DFT results

Task: estimate the DFT (PBEsol) result for a V_Ta (q = 0) center (site 2 of 2) in TiTa2Nb3C3 (R3, No. 146) (36-atom simulation cell, with respect to the elemental phases).
Answer: formation energy 5.43 eV

Q: What does HSE06 hybrid DFT give for a V_Mg (q = 0) center (site 4 of 7) in Mg14YSn (Amm2, No. 38) (32-atom simulation cell, with respect to the elemental phases) (remark: doubtful: it includes the strain energy of another functional's geometry)?
A: The formation energy is 0.96 eV.

Task: estimate the PET-OMat-S (machine-learned potential) result for a Ge_i (q = 0) center in Ge5Si2C (Cmm2, No. 35) (32-atom simulation cell, with respect to the elemental phases).
Answer: formation energy 1.84 eV

Task: estimate the MACE-MPA-0 (machine-learned potential) result for a V_Zn (q = 0) center (site 3 of 3) in MgCu4Zn3 (P4/mmm, No. 123) (32-atom simulation cell, with respect to the elemental phases).
Answer: formation energy 1.14 eV

Task: estimate the DFT (PBEsol) result for a neutral In-on-P antisite (site 4 of 4) in In8P4As3Sb (P3m1) (48-atom cell, from the pure elements) (remark: doubtful).
Answer: formation energy 1.91 eV

Task: estimate the MS-B86bl result for a H_i (q = 0) center in Rb2PdH6 (Fm-3m, No. 225) (36-atom simulation cell, with respect to the elemental phases) (remark: doubtful: it includes the strain energy of another functional's geometry).
Answer: formation energy 1.08 eV

Q: What does SevenNet-0+D3(BJ) (machine-learned potential) give for a neutral La vacancy in LaCuO3 (P21/c) (40-atom cell, from the pure elements)?
A: The formation energy is 11.12 eV.

Task: estimate the DFT (PBEsol) result for a V_N (q = 0) center (site 4 of 5) in In2B3N5 (Cm, No. 8) (30-atom simulation cell, with respect to the elemental phases).
Answer: formation energy 0.77 eV

Task: estimate the r2SCAN+SOC result for a V_Sb (q = 0) center (next to 4 Ga) in InGa5As3Sb3 (Pm, No. 6) (24-atom simulation cell, with respect to the elemental phases) (remark: doubtful: it includes the strain energy of another functional's geometry).
Answer: formation energy 2.86 eV

Q: What does PET-OMAD-S (machine-learned potential) give for a V_Se (q = 0) center (site 1 of 5) in NbW3Se5Te3 (P3m1, No. 156) (36-atom simulation cell, with respect to the elemental phases) (remark: doubtful: it includes the strain energy of another functional's geometry)?
A: The formation energy is 3.54 eV.

Q: What does r2SCAN meta-GGA give for a neutral Rh-on-V antisite (site 2 of 4) in V15Rh (Pm-3m) (32-atom cell, Rh-rich)?
A: The formation energy is -1.89 eV.

Q: What does r2SCAN+SOC give for a Ta_Nb (q = 0) center in Ta2NbW3 (Cmmm, No. 65) (36-atom simulation cell, with respect to the elemental phases) (remark: doubtful: it includes the strain energy of another functional's geometry)?
A: The formation energy is -0.14 eV.